DFT results

* hydroxylated ZrO2(-111) in the monoclinic phase, with 4.5 bridging OH/nm², reaction O-H* + Ru(tmm)(CO)3 → O-Ru(CO)3(tmm·H)* (Ru(tmm)(CO)3 = tricarbonyl(trimethylenemethane)ruthenium) at a full inhibitor layer of acetic acid (bound by AcOH + OH* → C2H3O2* + H2O; 4.5 per nm²), less one molecule per cell,, A = 1.33 nm² per cell: r2SCAN+rVV10 q_B(reacting O, TS) from Bader charge analysis -1.24 e, q_B(reacting H, TS) from Bader charge analysis 0.28 e, q_B(reacting Ru, TS) from Bader charge analysis 0.98 e, q_B(reacting C, TS) from Bader charge analysis -0.19 e
* alpha-cristobalite SiO2 (101) surface, single silanol coverage 4.9 /nm², reaction O-SiMe3* + Hf(NEtMe)4 → O-Hf(NEtMe)3* + SiMe3(NEtMe) (inhibitor's displacement; following O-H* + SiMe3(NMe2) → O-SiMe3* + HNMe2; the grafted Si is bonded to one O of the surface), A = 1.63 nm² per surface cell: r2SCAN+rVV10 net charge of the reacting O atom from Bader analysis of the transition state -1.62 e, net charge of the reacting Si atom from Bader analysis of the transition state 2.95 e, net charge of the reacting Hf atom from Bader analysis of the transition state 2.45 e, net charge of the reacting N atom from Bader analysis of the transition state -1.40 e
* amorphous Al2O3 surface with an OH density of 7.2 nm⁻², reaction BuNH2 → C4H10N* + H* (by N-H scission; BuNH2 = butylamine), A = 1.11 nm² per cell: r2SCAN+rVV10 (remark: one patch of a glass that a learned potential made; the slab has a lower form) q_B(reacting O, TS) from Bader charge analysis -1.57 e, q_B(reacting Al, TS) from Bader charge analysis 2.57 e, q_B(reacting N, TS) from Bader charge analysis -1.44 e, q_B(reacting H, TS) from Bader charge analysis 0.61 e
* amorphous InGaZnO4 surface with an OH density of 6.9 nm⁻², reaction O-[C3H9Si]* + MoO2Cl2 → O-MoO2Cl* + [C3H9Si]Cl at a full inhibitor layer of (dimethylamino)trimethylsilane (bound by SiMe3(NMe2) + H* → SiC3H9* + C2H7N; 3.4 per nm²), A = 1.16 nm² per cell: r2SCAN+rVV10 (remark: one patch of a glass that a learned potential made; the slab has a lower form) q_B(reacting O, TS) from Bader charge analysis -1.24 e, q_B(reacting Si, TS) from Bader charge analysis 2.89 e, q_B(reacting Mo, TS) from Bader charge analysis 2.56 e, q_B(reacting Cl, TS) from Bader charge analysis -0.71 e
* amorphous HfO2 surface with an OH density of 6.7 nm⁻², reaction HfCl4 → HfCl3* + Cl* at a full inhibitor layer of iodoethane (bound by EtI → C2H5* + I*; 1.7 per nm²), A = 1.19 nm² per cell: r2SCAN+rVV10 (remark: one patch of a glass that a learned potential made) q_B(reacting O, TS) from Bader charge analysis -1.29 e, q_B(reacting Cl, TS) from Bader charge analysis -0.70 e
* bare W(110) surface, reaction [C2H3O2]* + Mo(CO)6 → [C2H3O2]Mo(CO)5* + CO at a full inhibitor layer of acetic acid (bound by AcOH → C2H3O2* + ½ H2; 7.4 per nm²), less one molecule per cell,, A = 1.48 nm² per cell: r2SCAN+rVV10 q_B(reacting O, TS) from Bader charge analysis -1.26 e, q_B(reacting Mo, TS) from Bader charge analysis 1.49 e, q_B(reacting C, TS) from Bader charge analysis 1.12 e
* w-CoO(0001) with a bridging OH density of 5.7 × 10¹⁴ cm⁻² (Co native oxide model), reaction [C2H3O2]* + Ru(tmm)(CO)3 → [C2H3O2]Ru(tmm)(CO)2* + CO (Ru(tmm)(CO)3 = tricarbonyl(trimethylenemethane)ruthenium) at a full inhibitor layer of acetic acid (bound by AcOH + OH* → C2H3O2* + H2O; 5.7 per nm²), A = 1.40 nm² per cell: r2SCAN+rVV10 (remark: an unconfirmed saddle) q_B(reacting O, TS) from Bader charge analysis -1.23 e, q_B(reacting Ru, TS) from Bader charge analysis 0.88 e, q_B(reacting C, TS) from Bader charge analysis 1.17 e
* Cu2O(100) surface bearing 5.6 bridging OH groups per nm², representing the native oxide of copper, reaction O-[C4H12NSi]* + Hf(NMe2)4 → O-Hf(NMe2)3* + [C4H12NSi]NMe2 (Hf(NMe2)4 = tetrakis(dimethylamido)hafnium) at a full inhibitor layer of bis(dimethylamino)dimethylsilane (bound by SiMe2(NMe2)2 + H* → SiC4H12N* + C2H7N; 1.4 per nm²), less one molecule per cell,, A = 1.43 nm² per cell: r2SCAN+rVV10 q_B(reacting O, TS) from Bader charge analysis -1.52 e, q_B(reacting Si, TS) from Bader charge analysis 3.08 e, q_B(reacting Hf, TS) from Bader charge analysis 2.49 e, q_B(reacting N, TS) from Bader charge analysis -1.24 e
* amorphous Si3N4 with surface densities of 4.3 NH2 and 4.3 NH per nm², reaction [C5H7O2]* + RuCpEt(CO)2 → [C5H7O2]Ru(C5H5)Et(CO)* + CO (RuCpEt(CO)2 = dicarbonyl(cyclopentadienyl)(ethyl)ruthenium) at a full inhibitor layer of acetylacetone (enol) (bound by Hacac + NH2* → C5H7O2* + NH3; 3.4 per nm²), A = 1.16 nm² per cell: r2SCAN+rVV10 (remark: an unconfirmed saddle; one patch of a glass that a learned potential made; the slab has a lower form) q_B(reacting O, TS) from Bader charge analysis -1.17 e, q_B(reacting Ru, TS) from Bader charge analysis 0.93 e, q_B(reacting C, TS) from Bader charge analysis 0.99 e
* amorphous TiO2 surface with an OH density of 4.1 nm⁻², reaction O-H* + Hf(MeCp)2Me2 → O-Hf(MeCp)2Me* + CH4 (Hf(MeCp)2Me2 = dimethylbis(methylcyclopentadienyl)hafnium), A = 1.46 nm² per cell: r2SCAN+rVV10 (remark: one patch of a glass that a learned potential made) q_B(reacting O, TS) from Bader charge analysis -1.08 e, q_B(reacting H, TS) from Bader charge analysis 0.44 e, q_B(reacting Hf, TS) from Bader charge analysis 2.17 e, q_B(reacting C, TS) from Bader charge analysis -0.46 e
* hydroxylated bixbyite In2O3(111), with 3.4 bridging OH per nm², reaction OH* + aniline → NHPh* + H2O (surface group's replacement), 1.78 nm² cell: r2SCAN+rVV10 net charge of the reacting O atom from Bader analysis of the transition state -1.22 e, net charge of the reacting N atom from Bader analysis of the transition state -1.23 e, net charge of the reacting H atom from Bader analysis of the transition state 0.58 e
* TiN(111) capped by 1 ML O in the next-layer N positions, with one in three O bearing H, reaction O-H* + hexyne → O-(hexyne·H)* (hexyne = 3-hexyne), A = 0.93 nm² per cell: r2SCAN+rVV10 (remark: its electronic state is in doubt) q_B(reacting O, TS) from Bader charge analysis -1.23 e, q_B(reacting H, TS) from Bader charge analysis 0.27 e
* bare Ru(0001) surface, reaction RuO4 → RuO3* + O* at a full inhibitor layer of aniline (bound by aniline → C6H6N* + ½ H2; 1.9 per nm²), less one molecule per cell,, A = 1.57 nm² per cell: r2SCAN+rVV10 (remark: an unconfirmed saddle) q_B(reacting O, TS) from Bader charge analysis -0.96 e